Simulation summary

1. β-Si3N4(0001) with 6.0 × 10¹⁴ cm⁻² OH and 6.0 × 10¹⁴ cm⁻² NH, reaction O-H* + MoCl5 → O-MoCl4* + HCl at a full inhibitor layer of (dimethylamino)trimethylsilane (bound by SiMe3(NMe2) + H* → SiC3H9* + C2H7N; 2.0 per nm²), at a gas pressure of 10 Pa, in a 1.50 nm² simulation cell: transition-state theory on HSE06-D3(BJ)//r²SCAN+rVV10 (remark: not checked against measurements; from a constrained structure, not a true saddle; the slab has a lower form; with estimated vibrations) Arrhenius activation energy referenced to the adsorbed state at 400 °C 1.81 eV, log10 of the forward rate constant from the adsorbed state (s⁻¹) at 400 °C -1.4, log10 of the reaction probability per impingement at T = 400 °C -14.7
2. dried non-crystalline SiO2 featuring exposed, strained Si sites and free OH groups at an areal density of 1.4 nm⁻², reaction O-H* + Ru(tmm)(CO)3 → O-Ru(CO)3(tmm·H)* (Ru(tmm)(CO)3 = tricarbonyl(trimethylenemethane)ruthenium) at a full inhibitor layer of aniline (bound by aniline → C6H6N* + H*; 1.4 per nm²), at a gas pressure of 10 Pa, in a 1.45 nm² simulation cell: transition-state theory on rev-vdW-DF2//r²SCAN+rVV10 (remark: not checked against measurements; a higher saddle may lie on the way; an unconfirmed saddle; one patch of a glass that a learned potential made; the slab has a lower form; with estimated vibrations) Arrhenius activation energy referenced to the adsorbed state at 250 °C 1.10 eV, log10 of the forward rate constant from the adsorbed state (s⁻¹) at 250 °C 1.9, log k_b (base 10, backward reaction, s⁻¹) at 250 °C 3.7, log10 of the forward rate per site in s⁻¹ at 250 °C, ignoring the reverse reaction -6.7